1. polar orthorhombic (Pca21) Hf0.5Zr0.5O2 with Si on 6.25% of the cation sites and uncompensated vacancies on 3.12% of the O sites, stress-free, one quasi-random Hf15Zr15Si2O62 cell, single domain, axis 1 the long one and 3 along the polarization as counted from fluorite: HSE06 (remark: not checked against measurements; the polar phase is strongly distorted; uncertain, as one strain is very soft) piezoelectric coefficient d$_{31}$ -22.8 pm/V, piezoelectric coefficient d$_{32}$ -0.7 pm/V, piezoelectric coefficient d$_{15}$ -46.2 pm/V, piezoelectric coefficient d$_{24}$ 4.7 pm/V
2. amorphous Ga-Zn oxide (Ga:Zn = 1:2), O atom (bonded to 1 Ga and 2 Zn; 3.44 Å from the defect) at an O vacancy holding one H (charge -1; as H on metal; the missing O was bonded to 4 Zn; nearest metals Zn at 1.6 Å, Zn at 1.8 Å, Zn at 1.9 Å, Zn at 2.1 Å and Zn at 2.9 Å): HSE06 on r2SCAN geometries (remark: such values missed their lab check; a learned potential made the glass; it may ionize in a larger cell; metals trap two of the electrons, and in HSE06 such forms are almost never as stable as charge +1) ¹⁷O quadrupole coupling constant (C_Q) 4.05 MHz
3. Pb$_2$Bi$_2$Te$_5$ (P$\bar{3}$m1), r2SCAN lattice parameters and atomic positions: LAK + Boltzmann transport with a constant mean free path (remark: not checked against measurements; without dispersion, so weakly bound layers or chains may lie too far apart; its Fermi surface is small, so slight doping could change this greatly; it has a gap, or nearly one, in some functional, so may be no metal) transverse orbital magnetoresistance ratio averaged over three axes for field times mean free path of 100 T nm 20 %, transverse orbital magnetoresistance ratio averaged over three axes for field times mean free path of 1000 T nm 430 %, orbital Δρ$_∥$/ρ$_0$ averaged over three axes at Bℓ = 100 T·nm 12 %, orbital Δρ$_∥$/ρ$_0$ averaged over three axes at Bℓ = 1000 T·nm 94 %
4. reaction Mo((CH3)3CN)2* + O* → Mo(CH3C(CH2)(CH3)N)((CH3)3CN)* + OH* on Mo(110): harmonic transition-state theory on optB88-vdW//rev-vdW-DF2 (remark: the same calculation in rev-vdW-DF2 missed its lab check on barriers; a ligand is bound by another atom than usual) log10 of the site-normalized forward rate constant in s⁻¹ at unit coverages, 200 °C -1.1, log10 of the site-normalized forward rate constant in s⁻¹ at unit coverages, 300 °C 1.3, log10 of the site-normalized forward rate constant in s⁻¹ at unit coverages, 400 °C 3.0, log10 of the reverse rate coefficient in s⁻¹ per surface site at 300 °C, for unit coverages of the reacting species 5.8